| formula | symmetry | case | functional | surface energy per unit area [J m⁻²] |
|---|---|---|---|---|
| PdZr5Ge2(110) surface | Cmcm | - | r2SCAN meta-GGA | 1.88 |
| Li3GaN2 | Ia-3 | (111) surface | r2SCAN meta-GGA | 0.95 |
| Mn2W2SiB4(010) surface | Immm | - | r2SCAN meta-GGA | 1.04 |
| WSmN3(100) surface | Pna21 | - | r2SCAN meta-GGA | 1.34 |
| Al2CuPN4(110) surface | Pmn21 | - | r2SCAN meta-GGA | 1.81 |
| Be3Cd2Se4S(4-30) surface | P1 | - | r²SCAN+rVV10 | 0.54 |
| ThB4O8 | C2/c | (111) surface | r2SCAN meta-GGA | 1.00 |
| Bi2Tl(10-10) surface | P6/mmm | - | r²SCAN+rVV10 | 0.47 |
| ZnAl7As8 | F-43m | (311) surface | r2SCAN meta-GGA | 0.94 |
| Ca2Sr3Ba3Na2B6N12(12-32) surface | R-3m | - | r2SCAN meta-GGA | 0.90 |
| Al3GaOs2(100) surface | C2 | - | r2SCAN meta-GGA | 2.23 |
| Al3MnTa2(20-21) surface | P63/mmc | - | r2SCAN meta-GGA | 2.11 |